According to r2SCAN+rVV10, the (0001) Cl3 In1 Mg1 surface in R-3, No. 148 has a semilocal IP of 5.54 eV and an electron affinity (semilocal DFT) of 2.53 eV. At the DFT-r2SCAN level, the (110) CsCl-type CoGa surface shows a workfunction of 4.8 eV. At the DFT-r2SCAN level, BN: monolayer hexagonal BN with 3 Si added, structure e5ae1c shows an energy difference ΔE with respect to the starting configuration of -1.08 eV. When CrSi2 (P6222) is measured, the work function is 3.9 eV (approximate mid-value of reported values). At the DFT-r2SCAN level, the (11-21) surface of C40 CrSi2 in P6222 (no spin) shows a workfunction of 4.5 eV. According to our DFT code (r2SCAN), GaSb:Zn (N_Zn = 10^19.33 cm⁻³, T_growth = 700 °C, anion share = 1) has a log₁₀ of the valence-band hole concentration in cm⁻³ of 19.33, a log10 of the compensating charge density in cm⁻³ of 15.19 and a thermodynamic supersaturation of -0.855 eV. At the DFT code (r2SCAN) level, B-doped diamond (C) with a dopant concentration of 10^19.6 cm⁻³, annealed at 600 °C after growth at 1700 °C and a hydrogen pressure of 10^−1 bar (remark: hydrogen from H2 or its compound with the anion, whichever gives it the lower chemical potential) shows a log₁₀ of the valence-band hole concentration in cm⁻³ of 18.67, an acceptor ionisation energy of 0.244 eV, a log₁₀ solid solubility (cm⁻³) of 20.28 and a thermodynamic supersaturation of -0.612 eV. At the DFT-r2SCAN level, the (011) Ge1 Ir1 Pt1 surface in Pnma, No. 62 shows a workfunction of 5.1 eV. According to VASP (PBEsol), Cu2O doped to 10^18 cm⁻³ with sodium, grown at 1100 °C in 10^0 bar of hydrogen with the anion chemical potential a fraction 1 of the way from the anion-poor to the anion-rich limit, and subsequently annealed at 400 °C (remark: hydrogen from H2 or its compound with the anion, whichever gives it the lower chemical potential) has an acceptor ionisation energy of 0.145 eV.